Cs2Ca2SbBi in P4mm, No. 99 / r2SCAN (remark: doubtful) / hole effective mass mh* harmonically averaged over directions 2.469 mₑ